Compound & Case & Theory & Remark & Result \\
\hline
a-InGaZnO (In:Ga:Zn = 2:1:2) & In atom (bonded to 6 O; 3.65 Å from the defect) at interstitial H (charge -1; as a hydroxyl; nearest metals In at 2.6 Å, In at 2.6 Å, Zn at 2.7 Å, Zn at 2.8 Å and Zn at 3.0 Å) & HSE06 on r²SCAN geometries & such values missed their lab check, which had only other elements; a learned potential made the glass; it may ionize in a larger cell; metals trap two of the electrons, and in HSE06 such forms are almost never as stable as charge +1; includes a lasting rearrangement of the glass; the sign means little, as η is near 1 & ¹¹⁵In quadrupolar coupling constant C_Q -190 MHz \\
amorphous InGaZnO4 generated with a cooling rate of 270 K/ps & In atom (bonded to 6 O; 3.31 Å from the defect) at interstitial H (charge -1; as H on metal; nearest metals Zn at 1.7 Å, In at 1.8 Å, Ga at 2.5 Å, Zn at 3.3 Å and Zn at 3.3 Å) & HSE06 on r²SCAN geometries & such values missed their lab check, which had only other elements; a learned potential made the glass; usually not the lowest form at this charge & ¹¹⁵In quadrupolar coupling constant C_Q -156 MHz \\
a-InGaZnO (In:Ga:Zn = 3:1:2) & In atom (bonded to 4 O and 1 H; to 5 O without the defect; 1.90 Å from the defect) at an O vacancy holding one H (charge +1; as H on metal; the missing O was bonded to 2 In and 2 Zn; nearest metals Zn at 1.8 Å, In at 2.1 Å, In at 2.5 Å, Zn at 2.6 Å and In at 3.1 Å) & LAK on r²SCAN geometries & such values missed their lab check, which had only other elements; a learned potential made the glass & ¹¹⁵In quadrupolar coupling constant C_Q -102 MHz \\
a-InGaZnO (In:Ga:Zn = 5:1:6) & In atom (bonded to 5 O; 3.90 Å from the defect) at an O vacancy (charge +2; the missing O was bonded to 1 In, 1 Ga and 1 Zn; nearest metals Zn at 2.4 Å, Ga at 2.7 Å, In at 2.8 Å, Zn at 3.2 Å and Zn at 3.3 Å) & LAK on r²SCAN geometries & such values missed their lab check, which had only other elements; a learned potential made the glass & ¹¹⁵In quadrupolar coupling constant C_Q -255 MHz \\
amorphous indium zinc oxide with an atomic In:Zn ratio of 1:1 & In atom (bonded to 6 O; to 5 O without the defect; 2.95 Å from the defect) at interstitial H (charge -1; as a hydroxyl; nearest metals Zn at 2.5 Å, In at 2.6 Å, In at 2.7 Å, Zn at 2.8 Å and In at 2.8 Å) & HSE06 on r²SCAN geometries & such values missed their lab check, which had only other elements; a learned potential made the glass; it may ionize in a larger cell; metals trap two of the electrons, and in HSE06 such forms are almost never as stable as charge +1; includes a lasting rearrangement of the glass & ¹¹⁵In quadrupolar coupling constant C_Q -287 MHz \\
amorphous indium gallium oxide with an atomic In:Ga ratio of 3:1 & In atom (bonded to 6 O; 3.84 Å from the defect) at interstitial H (charge +1; as a hydroxyl; nearest metals Ga at 2.4 Å, In at 2.5 Å, Ga at 2.5 Å, In at 2.6 Å and In at 3.3 Å) & LAK on r²SCAN geometries & such values missed their lab check, which had only other elements; a learned potential made the glass & ¹¹⁵In quadrupolar coupling constant C_Q 83 MHz \\
In2O3 in the amorphous state & In atom (bonded to 6 O at 2.13 to 2.26 Å), defect-free, melt-quenched sample 4 & r²SCAN with semicore states & such values missed their lab check, which had only other elements; a learned potential made the glass & ¹¹⁵In quadrupolar coupling constant C_Q 123 MHz \\
a-InGaZnO (In:Ga:Zn = 3:2:1) & In atom (bonded to 6 O; 3.52 Å from the defect) at interstitial H (charge -1; as a hydroxyl; nearest metals Ga at 2.4 Å, Zn at 2.6 Å, In at 2.7 Å, Ga at 2.8 Å and In at 2.9 Å) & LAK on r²SCAN geometries & such values missed their lab check, which had only other elements; a learned potential made the glass; it may ionize in a larger cell; metals trap two of the electrons, and in HSE06 such forms are almost never as stable as charge +1; the sign means little, as η is near 1 & ¹¹⁵In quadrupolar coupling constant C_Q -273 MHz \\
a-InGaZnO (In:Ga:Zn = 4:2:3) & In atom (bonded to 5 O; 3.40 Å from the defect) at interstitial H (charge -1; as a hydroxyl; nearest metals Ga at 2.2 Å, Zn at 2.2 Å, Ga at 2.5 Å, Zn at 2.6 Å and In at 3.1 Å) & HSE06 on r²SCAN geometries & such values missed their lab check, which had only other elements; a learned potential made the glass; metals trap two of the electrons, and in HSE06 such forms are almost never as stable as charge +1; includes a lasting rearrangement of the glass & ¹¹⁵In quadrupolar coupling constant C_Q -312 MHz \\
amorphous indium gallium oxide with an atomic In:Ga ratio of 1:1 & In atom (bonded to 5 O and 1 H; to 5 O without the defect; 1.80 Å from the defect) at interstitial H (charge -1; as H on metal; nearest metals Ga at 1.6 Å, In at 1.8 Å, Ga at 3.3 Å, In at 3.3 Å and In at 3.5 Å) & LAK on r²SCAN geometries & such values missed their lab check, which had only other elements; a learned potential made the glass; usually not the lowest form at this charge; includes a lasting rearrangement of the glass & ¹¹⁵In quadrupolar coupling constant C_Q 171 MHz \\
a-InGaZnO (In:Ga:Zn = 10:1:1) & In atom (bonded to 5 O; 3.24 Å from the defect) at an O vacancy holding two H (charge +2; as one H on metal and a hydroxyl; the missing O was bonded to 4 In; nearest metals In at 2.1 Å, In at 2.2 Å, In at 2.3 Å, In at 2.3 Å and In at 3.4 Å) & r2SCAN & such values missed their lab check, which had only other elements; a learned potential made the glass; the sign means little, as η is near 1 & ¹¹⁵In quadrupolar coupling constant C_Q 192 MHz; EFG tensor asymmetry 0.93 \\
a-InGaZnO (In:Ga:Zn = 1:2:1) & In atom (bonded to 6 O at 2.11 to 2.27 Å), defect-free, melt-quenched sample 1 & r²SCAN with semicore states & such values missed their lab check, which had only other elements; a learned potential made the glass; the sign means little, as η is near 1 & ¹¹⁵In quadrupolar coupling constant C_Q 167 MHz \\
a-InGaZnO (In:Ga:Zn = 1:1:4) & In atom (bonded to 5 O; 2.48 Å from the defect) at an O vacancy holding two H (charge 0; as two H on metals; the missing O was bonded to 4 Zn; nearest metals Zn at 1.9 Å, Zn at 2.0 Å, Zn at 2.1 Å, Zn at 2.1 Å and Zn at 3.7 Å) & LAK on r²SCAN geometries & such values missed their lab check, which had only other elements; a learned potential made the glass; includes a lasting rearrangement of the glass & ¹¹⁵In quadrupolar coupling constant C_Q 189 MHz \\
a-InGaZnO (In:Ga:Zn = 2:2:1) & In atom (bonded to 5 O at 2.07 to 2.31 Å), defect-free, melt-quenched sample 5 & HSE06 on r²SCAN geometries & such values missed their lab check, which had only other elements; a learned potential made the glass & ¹¹⁵In quadrupolar coupling constant C_Q 93 MHz \\
amorphous indium gallium oxide with an atomic In:Ga ratio of 2:1 & In atom (bonded to 5 O; 3.10 Å from the defect) at interstitial H (charge +1; as a hydroxyl; nearest metals Ga at 2.5 Å, Ga at 2.6 Å, In at 2.7 Å, In at 2.8 Å and In at 2.9 Å) & r2SCAN & such values missed their lab check, which had only other elements; a learned potential made the glass & ¹¹⁵In quadrupolar coupling constant C_Q -293 MHz; EFG tensor asymmetry 0.57 \\
a-InGaZnO (In:Ga:Zn = 1:1:2) & In atom (bonded to 5 O; 2.49 Å from the defect) at interstitial H (charge +1; as a hydroxyl; nearest metals In at 2.5 Å, Zn at 2.5 Å, In at 2.7 Å, In at 2.7 Å and Zn at 2.7 Å) & LAK on r²SCAN geometries & such values missed their lab check, which had only other elements; a learned potential made the glass & ¹¹⁵In quadrupolar coupling constant C_Q 204 MHz \\